DFT results

Within HSE12s, a freestanding sheet of VSe5 (Cmcm, no. 63) (layer count 1) is found to have a magnetization M of 0.17 μ_B/atom. The (010) surface of LiMnF4 (P21/c) (4.6 Å film) was studied in LDA+U, where its magnetization M equals 0.67 μ_B/atom. Within r2SCAN, CoPd4Al5 (P4/mmm, no. 123) is found to have a magnetization M of 0.09 μ_B/atom. Within EV93, CoC4N2H4Cl2 (Cmmm) is found to have a magnetization M of 0.23 μ_B/atom. Within r2SCAN, Ni12Zn3Ge (Im-3m, no. 229) is found to have a magnetization M of 0.29 μ_B/atom. ZrCrAlC (P-6m2, no. 187) was studied in r2SCAN, where its magnetization M equals 0.42 μ_B/atom. Within SOGGA, Mn3Al (Pm-3m, no. 221) is found to have a magnetization M of 1.14 μ_B/atom. Within PBEsol, a (0001)-oriented Ba3MnN3 surface (P63/m, no. 176) (13.6 Å thin film) is found to have a magnetization M of 0.12 μ_B/atom. Fe4RuCo4Ni (Pm, no. 6) was studied in BLYP (remark: doubtful), where its magnetization M equals 1.86 μ_B/atom. Within LDA, Ni8Al (I4/mmm, no. 139) is found to have a magnetization M of 0.23 μ_B/atom. Within PBEsol, Mg6CoNiAu4 (I4/mmm, no. 139) (remark: doubtful: it relaxed to a cell whose proportions differ from the given one's by over 8%) is found to have a magnetization M of 0.05 μ_B/atom. a (100)-oriented NbCo5 surface (Cmmm, no. 65) (7.1 Å thin film) was studied in PBEsol, where its magnetization M equals 0.90 μ_B/atom. a (11-20)-oriented CrTiSiN surface (R3m, no. 160) (7.2 Å thin film) was studied in HSE06, where its magnetization M equals 0.67 μ_B/atom. Within PBEsol, FePd2Cu (P4/mmm) is found to have a magnetization M of 0.87 μ_B/atom. The (001) surface of MnTiO3 (Pnma) (10.2 Å film) was studied in HSE06 (remark: not the ground state), where its magnetization M equals 1.00 μ_B/atom. Within PBEsol, a (001)-oriented Fe2Pd8Sb surface (C2/m, no. 12) (11.8 Å thin film) is found to have a magnetization M of 0.74 μ_B/atom. a (101)-oriented Fe5Co3Pt2 surface (P4/mmm, no. 123) (10.8 Å thin film) was studied in HISS, where its magnetization M equals 2.25 μ_B/atom. Within HSE06, TiAg8 (I4/mmm) (remark: doubtful: the run may have ended in a false, metastable or unconverged electronic or spin state) is found to have a magnetization M of 0.23 μ_B/atom. IrCo2 (P-6m2, no. 187) was studied in HSE06 (remark: not the ground state; doubtful: the run may have ended in a false, metastable or unconverged electronic or spin state), where its magnetization M equals 1.55 μ_B/atom. Within HISS, a (100)-oriented Rb4IrO4 surface (I4/m, no. 87) (4.1 Å thin film) (remark: not the ground state) is found to have a magnetization M of 0.33 μ_B/atom. Within PBEsol, a (010)-oriented CeY3S6 surface (P21/m, no. 11) (3.9 Å thin film) is found to have a magnetization M of 0.10 μ_B/atom. Within HSE12, a (010)-oriented Ag2Cr2SiS6 surface (C2/m, no. 12) (10.2 Å thin film) (remark: not the ground state) is found to have a magnetization M of 0.55 μ_B/atom. Within r2SCAN+rVV10, TlFeBr3 (Pnma, no. 62) is found to have a magnetization M of 0.80 μ_B/atom. Within SOGGA, MnNi3Ga (C2/c, no. 15) is found to have a magnetization M of 0.72 μ_B/atom. Within PBEsol, the (11-20) surface of Cr2GaC (chromium gallium carbide) (R3m, no. 160) (7.1 Å thin film) is found to have a magnetization M of 0.44 μ_B/atom. IrCo2Ni2Al5 (P4mm, no. 99) was studied in r2SCAN, where its magnetization M equals 0.15 μ_B/atom. FeIn2Se4 (iron indium selenide) (I-42m, no. 121) was studied in r2SCAN+rVV10, where its magnetization M equals 0.57 μ_B/atom. Within TPSS, the (100) surface of KMnCl3 (potassium manganese chloride) (P4/mbm, no. 127) (10.3 Å thin film) (remark: not the ground state) is found to have a magnetization M of 1.00 μ_B/atom. a (110)-oriented CsCl-type uranium arsenide surface (7.3 Å thin film) was studied in PBEsol, where its magnetization M equals 1.34 μ_B/atom. Within r2SCAN+rVV10, a (10-10)-oriented La2CrAl3 surface (P63/mmc, no. 194) (4.9 Å thin film) is found to have a magnetization M of 0.50 μ_B/atom. Ni5Al (P-62m) was studied in LDA, where its magnetization M equals 0.12 μ_B/atom. Within HSE06, the (110) surface of MnFe2PdNi2 (P4mm) (7.4 Å film) is found to have a magnetization M of 2.06 μ_B/atom.